Calculated properties

## Ca adatom on free-standing h-BN monolayer containing a four-atom nanopore (one N and its three nearest neighbours) with O in place of its 6 rim atoms
r2SCAN+rVV10 results
remark: this method missed its lab check
Eb at the lowest-energy site, relative to the free atom (positive = bound): 1.46 eV
energy at the most stable site relative to bulk Ca: 0.77 eV
energy of the lowest-energy site referenced to the adatom on the pristine sheet: -1.27 eV

## cubic Mo [Im-3m, no. 229], Ti_Mo-O_i pair, 3.53 Å pair in a 108-site cell, 2 host atoms common to both first shells, O–Mo coordination number 6
DFT (r2SCAN) results
remark: not checked against measurements
binding energy Eb (positive values indicate an attractive interaction): 0.055 eV

## one titanium atom on free-standing monolayer 1H-MoS2 with oxygen in place of one sulfur of the upper face
r2SCAN+rVV10 results
remark: this method missed its lab check; a lower state that displaces an atom of the sheet isn't counted
Eb at the lowest-energy site, relative to the free atom (positive = bound): 3.39 eV
energy at the most stable site relative to bulk Ti: 1.49 eV
energy of the lowest-energy site referenced to the adatom on the pristine sheet: -0.95 eV

## one Cu atom on free-standing monolayer 1H-MoTe2 with two Te vacancies, one in each face and as close as they can be
RPBE on r2SCAN+rVV10 geometries results
remark: the same calculation in r2SCAN+rVV10 missed its lab check
Eb at the lowest-energy site, relative to the free atom (positive = bound): 2.13 eV
transition-state energy for penetration relative to the free atom: -1.18 eV
energy of the lowest-energy site referenced to the adatom on the pristine sheet: -1.37 eV
ΔETS for passing through the sheet (ref. adatom on pristine sheet): -0.41 eV

## one Al atom on free-standing monolayer 1H-MoS2 with one S vacancy in the upper face, at 2% biaxial tension
HSE06+rVV10 on r2SCAN+rVV10 geometries results
remark: the same calculation in r2SCAN+rVV10 missed its lab check
Eb at the lowest-energy site, relative to the free atom (positive = bound): 3.51 eV
transition-state energy for penetration relative to the free atom: -0.57 eV
energy of the lowest-energy site referenced to the adatom on the pristine sheet: -1.48 eV
ΔETS for passing through the sheet (ref. adatom on pristine sheet): 1.46 eV

## one Zn atom on suspended single-layer 1T-HfS2 with a closest-spaced pair of V_S, one per face
HSE06+rVV10 on r2SCAN+rVV10 geometries results
remark: the same calculation in r2SCAN+rVV10 missed its lab check
Eb at the lowest-energy site, relative to the free atom (positive = bound): 1.04 eV
transition-state energy for penetration relative to the free atom: -0.02 eV
energy of the lowest-energy site referenced to the adatom on the pristine sheet: -0.85 eV
ΔETS for passing through the sheet (ref. adatom on pristine sheet): 0.17 eV

## cubic Cu [Fm-3m, no. 225], Mo-S complex formed by replacing two Cu atoms with one Mo and one S, supercell of 108 sites, pair distance 2.38 Å, ideal sites 2.53 Å apart, 4 shared host neighbours
PBEsol on rescaled r2SCAN geometries results
remark: the same calculation in r2SCAN missed its lab check on indium's pairs in Cu and Ag; the interaction reaches far, so further shells and periodic images may matter
binding energy Eb (positive values indicate an attractive interaction): 0.340 eV

## single Zr atom on freestanding 1H-WS2 monolayer with one S vacancy in the top S layer
r2SCAN+rVV10 results
remark: this method missed its lab check
Eb at the lowest-energy site, relative to the free atom (positive = bound): 6.29 eV
transition-state energy for penetration relative to the free atom: 0.77 eV
energy at the most stable site relative to bulk Zr: -0.33 eV
transition-state energy for passing through the sheet, relative to bulk Zr: 6.73 eV
energy of the lowest-energy site referenced to the adatom on the pristine sheet: -4.07 eV
ΔETS for passing through the sheet (ref. adatom on pristine sheet): 2.99 eV

## single Re adatom on a free-standing pristine 1H-WS2 monolayer
r2SCAN+rVV10 results
remark: this method missed its lab check; a second code binds it more weakly; a lower state that displaces an atom of the sheet isn't counted
Eb at the lowest-energy site, relative to the free atom (positive = bound): 1.33 eV

## one Pt atom on free-standing monolayer 1H-MoSe2 with O in place of one Se of the upper face
rev-vdW-DF2 on r2SCAN+rVV10 geometries results
remark: the same calculation in r2SCAN+rVV10 missed its lab check
Eb at the lowest-energy site, relative to the free atom (positive = bound): 2.97 eV
transition-state energy for penetration relative to the free atom: -0.63 eV
energy of the lowest-energy site referenced to the adatom on the pristine sheet: -0.02 eV
ΔETS for passing through the sheet (ref. adatom on pristine sheet): 2.31 eV

## one Sn atom on free-standing graphene with a four-atom hole (one C and its three neighbours) whose 6 rim atoms each carry one H
RPBE on r2SCAN+rVV10 geometries results
remark: the same calculation in r2SCAN+rVV10 missed its lab check
Eb at the lowest-energy site, relative to the free atom (positive = bound): 0.95 eV
transition-state energy for penetration relative to the free atom: 0.40 eV
energy of the lowest-energy site referenced to the adatom on the pristine sheet: -0.98 eV
ΔETS for passing through the sheet (ref. adatom on pristine sheet): 0.38 eV

## one Sn atom on suspended single-layer h-BN with a 21.8° tilt GB made of 5-7 rings, N-N bonded
HSE06+rVV10 on r2SCAN+rVV10 geometries results
remark: the same calculation in r2SCAN+rVV10 missed its lab check
Eb at the lowest-energy site, relative to the free atom (positive = bound): 1.71 eV
transition-state energy for penetration relative to the free atom: 2.35 eV
energy of the lowest-energy site referenced to the adatom on the pristine sheet: -1.18 eV
ΔETS for passing through the sheet (ref. adatom on pristine sheet): 2.89 eV

## single Mg atom on free-standing monolayer 1H-MoSe2 with a V_MoSe6 vacancy complex (one Mo and its six Se neighbours missing)
HSE06+rVV10 on r2SCAN+rVV10 geometries results
remark: the same calculation in r2SCAN+rVV10 missed its lab check; the empty opening is metastable
Eb at the lowest-energy site, relative to the free atom (positive = bound): 3.91 eV
energy of the lowest-energy site referenced to the adatom on the pristine sheet: -3.52 eV

## single Pt adatom on freestanding graphene with one C vacancy, lattice expanded 2% in both in-plane directions
r2SCAN+rVV10 results
remark: this method missed its lab check
Eb at the lowest-energy site, relative to the free atom (positive = bound): 8.02 eV
transition-state energy for penetration relative to the free atom: -5.75 eV
energy at the most stable site relative to bulk Pt: -1.91 eV
transition-state energy for passing through the sheet, relative to bulk Pt: 0.36 eV
energy of the lowest-energy site referenced to the adatom on the pristine sheet: -6.13 eV
ΔETS for passing through the sheet (ref. adatom on pristine sheet): -3.86 eV

## single Co atom on S-deficient freestanding monolayer 1H-WS2, two neighbouring S atoms removed from the top surface
RPBE on r2SCAN+rVV10 geometries results
remark: the same calculation in r2SCAN+rVV10 missed its lab check
Eb at the lowest-energy site, relative to the free atom (positive = bound): 3.20 eV
transition-state energy for penetration relative to the free atom: 0.20 eV
energy of the lowest-energy site referenced to the adatom on the pristine sheet: -1.50 eV
ΔETS for passing through the sheet (ref. adatom on pristine sheet): 1.91 eV

## single Mn atom on freestanding graphene with a divacancy whose 4 edge carbons each bind a single H
rev-vdW-DF2 on r2SCAN+rVV10 geometries results
remark: the same calculation in r2SCAN+rVV10 missed its lab check
Eb at the lowest-energy site, relative to the free atom (positive = bound): 0.60 eV
transition-state energy for penetration relative to the free atom: -0.19 eV
energy of the lowest-energy site referenced to the adatom on the pristine sheet: -0.41 eV
ΔETS for passing through the sheet (ref. adatom on pristine sheet): 0.00 eV

## one Al atom on free-standing monolayer h-BN with a 21.8° tilt boundary of pentagons and heptagons, with N-N bonds
RPBE on r2SCAN+rVV10 geometries results
remark: the same calculation in r2SCAN+rVV10 missed its lab check
Eb at the lowest-energy site, relative to the free atom (positive = bound): 2.13 eV
energy of the lowest-energy site referenced to the adatom on the pristine sheet: -2.17 eV

## single Ni adatom on a free-standing pristine 1H-MoS2 monolayer
HSE06+rVV10 on r2SCAN+rVV10 geometries results
remark: the same calculation in r2SCAN+rVV10 missed its lab check
Eb at the lowest-energy site, relative to the free atom (positive = bound): 2.31 eV
transition-state energy for penetration relative to the free atom: 1.14 eV

## one Cs atom on free-standing monolayer h-BN with a single B vacancy whose 3 rim atoms are replaced by O
HSE06+rVV10 on r2SCAN+rVV10 geometries results
remark: the same calculation in r2SCAN+rVV10 missed its lab check
Eb at the lowest-energy site, relative to the free atom (positive = bound): 0.50 eV
transition-state energy for penetration relative to the free atom: 7.04 eV
energy of the lowest-energy site referenced to the adatom on the pristine sheet: -0.22 eV
ΔETS for passing through the sheet (ref. adatom on pristine sheet): 7.32 eV

## one Y atom on free-standing monolayer 1H-WS2 with one W vacancy
RPBE on r2SCAN+rVV10 geometries results
remark: the same calculation in r2SCAN+rVV10 missed its lab check
Eb at the lowest-energy site, relative to the free atom (positive = bound): 8.86 eV
transition-state energy for penetration relative to the free atom: -5.48 eV
energy of the lowest-energy site referenced to the adatom on the pristine sheet: -7.63 eV
ΔETS for passing through the sheet (ref. adatom on pristine sheet): -4.25 eV

## isolated Ag atom on a suspended pristine GaSe monolayer
rev-vdW-DF2 on r2SCAN+rVV10 geometries results
remark: the same calculation in r2SCAN+rVV10 missed its lab check
Eb at the lowest-energy site, relative to the free atom (positive = bound): 0.60 eV
transition-state energy for penetration relative to the free atom: 0.76 eV

## single Y atom on suspended graphene with a one-ring pore (six C atoms removed) and N substituted at its 6 rim sites
HSE06+rVV10 on r2SCAN+rVV10 geometries results
remark: the same calculation in r2SCAN+rVV10 missed its lab check
Eb at the lowest-energy site, relative to the free atom (positive = bound): 8.47 eV
energy of the lowest-energy site referenced to the adatom on the pristine sheet: -6.78 eV

## one Mo atom on free-standing monolayer 1H-MoS2 with two S vacancies, one in each face and as close as they can be, at 2% biaxial tension
r2SCAN+rVV10 results
remark: this method missed its lab check
Eb at the lowest-energy site, relative to the free atom (positive = bound): 4.06 eV
transition-state energy for penetration relative to the free atom: -2.13 eV
energy at the most stable site relative to bulk Mo: 1.93 eV
transition-state energy for passing through the sheet, relative to bulk Mo: 3.86 eV
energy of the lowest-energy site referenced to the adatom on the pristine sheet: -2.65 eV
ΔETS for passing through the sheet (ref. adatom on pristine sheet): -0.72 eV

## one Rh atom on free-standing monolayer 1H-TaS2 with one S vacancy in the upper face
RPBE on rev-vdW-DF2 geometries results
remark: the same calculation in r2SCAN+rVV10 missed its lab check
Eb at the lowest-energy site, relative to the free atom (positive = bound): 4.34 eV
transition-state energy for penetration relative to the free atom: -2.34 eV
energy of the lowest-energy site referenced to the adatom on the pristine sheet: -0.85 eV
ΔETS for passing through the sheet (ref. adatom on pristine sheet): 1.16 eV

## one Cr atom on a free-standing 1H-MoS2 sheet with a MoS3 vacancy complex cut from the top side, three S neighbours of the missing Mo being absent
HSE06+rVV10 on r2SCAN+rVV10 geometries results
remark: the same calculation in r2SCAN+rVV10 missed its lab check
Eb at the lowest-energy site, relative to the free atom (positive = bound): 4.16 eV
transition-state energy for penetration relative to the free atom: -3.90 eV
energy of the lowest-energy site referenced to the adatom on the pristine sheet: -2.95 eV
ΔETS for passing through the sheet (ref. adatom on pristine sheet): -2.69 eV

## Cr adatom on freestanding N-doped divacancy graphene with 4 N atoms substituted at the vacancy edge
rev-vdW-DF2 on r2SCAN+rVV10 geometries results
remark: the same calculation in r2SCAN+rVV10 missed its lab check
Eb at the lowest-energy site, relative to the free atom (positive = bound): 6.90 eV
energy of the lowest-energy site referenced to the adatom on the pristine sheet: -6.49 eV

## one Ga atom on substrate-free monolayer 1H-WS2 with one vacant W site
HSE06+rVV10 on r2SCAN+rVV10 geometries results
remark: the same calculation in r2SCAN+rVV10 missed its lab check
Eb at the lowest-energy site, relative to the free atom (positive = bound): 5.81 eV
energy of the lowest-energy site referenced to the adatom on the pristine sheet: -4.80 eV

## one Pd atom on free-standing pristine monolayer 1T-HfSe2
rev-vdW-DF2 on r2SCAN+rVV10 geometries results
remark: the same calculation in r2SCAN+rVV10 missed its lab check
Eb at the lowest-energy site, relative to the free atom (positive = bound): 3.37 eV

## single Pd atom on free-standing graphene with a C monovacancy whose 3 edge atoms are substituted by N
HSE06+rVV10 on r2SCAN+rVV10 geometries results
remark: the same calculation in r2SCAN+rVV10 missed its lab check
Eb at the lowest-energy site, relative to the free atom (positive = bound): 2.59 eV
transition-state energy for penetration relative to the free atom: 0.48 eV
energy of the lowest-energy site referenced to the adatom on the pristine sheet: -1.40 eV
ΔETS for passing through the sheet (ref. adatom on pristine sheet): 1.67 eV

## one Ag atom on a free-standing 1H-MoSe2 sheet with a MoSe3 vacancy complex cut from the top side, three Se neighbours of the missing Mo being absent
rev-vdW-DF2 on r2SCAN+rVV10 geometries results
remark: the same calculation in r2SCAN+rVV10 missed its lab check
Eb at the lowest-energy site, relative to the free atom (positive = bound): 2.35 eV
transition-state energy for penetration relative to the free atom: -2.12 eV
energy of the lowest-energy site referenced to the adatom on the pristine sheet: -1.66 eV
ΔETS for passing through the sheet (ref. adatom on pristine sheet): -1.42 eV

## one Ru atom on free-standing monolayer 1T-PtSe2 with two Se vacancies, one in each face and as close as they can be
r2SCAN+rVV10 results
remark: this method missed its lab check; a lower state that displaces an atom of the sheet isn't counted
Eb at the lowest-energy site, relative to the free atom (positive = bound): 5.23 eV
energy at the most stable site relative to bulk Ru: 1.44 eV
energy of the lowest-energy site referenced to the adatom on the pristine sheet: -2.21 eV

## single W atom on freestanding 1H-MoS2 monolayer with one S vacancy in the top S layer
rev-vdW-DF2 on r2SCAN+rVV10 geometries results
remark: the same calculation in r2SCAN+rVV10 missed its lab check; a lower state that displaces an atom of the sheet isn't counted
Eb at the lowest-energy site, relative to the free atom (positive = bound): 5.12 eV
energy of the lowest-energy site referenced to the adatom on the pristine sheet: -2.99 eV